We ran r2SCAN on cleavage along a (0001) plane decorated with H interstitials in Ru (P63/mmc) (3.95 H per nm² or 1 per 4 primitive cells of the plane, neutral cell, cut between atomic planes 2.13 Å apart) and found that its change in relaxed ideal work of fracture per H atom (energy at the new surface minus that in the bulk, negative if embrittling) is -1.00 eV and its relative change in relaxed W_sep vs. the pure crystal is -11.1 %. When the reaction OH(surface) + 1/2 Cl2(g) → Cl(surface) + 1/2 O2(g) + 1/2 H2(g) on rearranged form of hydroxylated hexagonal La2O3(0001), with OH, after replacing 2.5 OH per nm² by Cl (1.20 nm² cell) is calculated with rev-vdW-DF2//r2SCAN+rVV10 (remark: not checked against measurements), the mean differential reaction energy over the range from zero to this coverage is 0.56 eV.